a (001) superlattice of rock-salt MgO and ZnO (1 and 1 cation planes in turn, stress-free, space group P4/mmm, pseudocubic axes a ≤ b) was studied in LDA (remark: the same calculation in r2SCAN+rVV10 missed its lab check), where its soft-mode frequency along a equals 189 cm-1, its soft-mode frequency along b equals 189 cm-1, its soft-mode frequency along c equals 259 cm-1, its soft-mode share of the ionic permittivity along a equals 0.19, its soft-mode share of the ionic permittivity along b equals 0.19 and its soft-mode share of the ionic permittivity along c equals 0.52.
Within LDA, (Al, Mo) co-doped rutile TiO2 with 2 Al and 1 Mo on Ti sites in 8 formula units (lowest-energy configuration found, zero stress, space group Imm2, ideal rutile axes a ≤ b) (remark: the same calculation in r2SCAN+rVV10 missed its lab check; functionals give different space groups; the cell is polar, so this may be a frozen ferroelectric's response; undoped rutile TiO2 comes out much too soft) is found to have a soft-mode frequency along a of 76 cm-1, a soft-mode frequency along b of 76 cm-1, a soft-mode frequency along c of 137 cm-1, a soft-mode share of the ionic permittivity along a of 0.61, a soft-mode share of the ionic permittivity along b of 0.61 and a soft-mode share of the ionic permittivity along c of 0.13.
Within LDA, Be-doped rock-salt MgO (8 Be replacing Mg in 16 formula units) (most stable configuration found, fully relaxed, I41/a symmetry, pseudocubic a ≤ b ≤ c) (remark: the same calculation in r2SCAN+rVV10 missed its lab check; the rock-salt cell is probably only metastable; the rock-salt cell is far from its ideal form) is found to have a soft-mode frequency along a of 127 cm-1, a soft-mode frequency along b of 205 cm-1, a soft-mode frequency along c of 205 cm-1, a soft-mode share of the ionic permittivity along a of 0.27, a soft-mode share of the ionic permittivity along b of 0.11 and a soft-mode share of the ionic permittivity along c of 0.11.
perovskite SrTiO3 with 1 Ba for Sr and 1 Zr for Ti in 8 formula units (one quasi-random cell, stress-free, space group R3, pseudocubic axes a ≤ b ≤ c) was studied in PBEsol (remark: the same calculation in r2SCAN+rVV10 missed its lab check; the cell is polar, so this may be a frozen ferroelectric's response; omits the quantum motion that keeps real SrTiO3 non-polar), where its soft-mode frequency along a equals 82 cm-1, its soft-mode frequency along b equals 82 cm-1, its soft-mode frequency along c equals 82 cm-1, its soft-mode share of the ionic permittivity along a equals 0.11, its soft-mode share of the ionic permittivity along b equals 0.11 and its soft-mode share of the ionic permittivity along c equals 0.11.
a SrTiO3–SrHfO3 perovskite superlattice with (110) orientation (2 then 2 cation planes, unstressed, s.g. Pc, a ≤ b in pseudocubic axes) was studied in PBEsol (remark: the same calculation in r2SCAN+rVV10 missed its lab check; the cell is polar, so this may be a frozen ferroelectric's response; omits the quantum motion that keeps real SrTiO3 non-polar), where its soft-mode frequency along a equals 163 cm-1, its soft-mode frequency along b equals 163 cm-1, its soft-mode frequency along c equals 144 cm-1, its soft-mode share of the ionic permittivity along a equals 0.10, its soft-mode share of the ionic permittivity along b equals 0.10 and its soft-mode share of the ionic permittivity along c equals 0.13.
Within PBEsol, RP-phase Ba4Ti3O10 (stress-free, space group Fmm2, the ideal Ruddlesden-Popper cell's axes a ≤ b) (remark: the same calculation in r2SCAN+rVV10 missed its lab check; the cell is polar, so this may be a frozen ferroelectric's response) is found to have a soft-mode frequency along a of 155 cm-1, a soft-mode frequency along b of 155 cm-1, a soft-mode frequency along c of 116 cm-1, a soft-mode share of the ionic permittivity along a of 0.38, a soft-mode share of the ionic permittivity along b of 0.38 and a soft-mode share of the ionic permittivity along c of 0.16.
RP-phase Sr3Ti2O7 ((001) epilayer, biaxial strain -0.5%, SG I4/mmm, ideal R-P axes, a ≤ b) was studied in LDA (remark: the same calculation in r2SCAN+rVV10 missed its lab check; r2SCAN+rVV10 missed a lab check of how strain shifts anatase's soft mode), where its soft-mode frequency along a equals 103 cm-1, its soft-mode frequency along b equals 103 cm-1, its soft-mode share of the ionic permittivity along a equals 0.12 and its soft-mode share of the ionic permittivity along b equals 0.12.
perovskite SrHfO3 with 4 Sn for Hf in 8 formula units (one quasi-random cell, stress-free, space group P-1, pseudocubic axes a ≤ b ≤ c) was studied in PBEsol (remark: the same calculation in r2SCAN+rVV10 missed its lab check), where its soft-mode frequency along a equals 131 cm-1, its soft-mode frequency along b equals 139 cm-1, its soft-mode frequency along c equals 220 cm-1, its soft-mode share of the ionic permittivity along a equals 0.15, its soft-mode share of the ionic permittivity along b equals 0.14 and its soft-mode share of the ionic permittivity along c equals 0.18.